DFT results

[r2SCAN+rVV10] α-cristobalite SiO₂(101) surface with 4.9 NH₂/nm², band of the torsion of CH3 bonded to N (one mode per cell) at the reacting site after the step N-H* + Hf(NEtMe)4 → N-Hf(NEtMe)3* + HNEtMe, 1.6 nm² per periodic cell (remark: one of several forms of this termination; the product may have lower forms): band composition (share of the assigned motion) = 40 %